First-principles data

Crystal, Space group, Method, Result
AlOF, Cmmm, DFT-r2SCAN, D_calc 3.69 g/cm³; E_compound − E_competing phases 114 meV/atom; cohesion energy 5.88 eV/atom
VRe2B, Cmcm, DFT-r2SCAN, D_calc 14.99 g/cm³; E_compound − E_competing phases 58 meV/atom; cohesion energy 6.90 eV/atom; density of states at the Fermi level 0.31 per eV per atom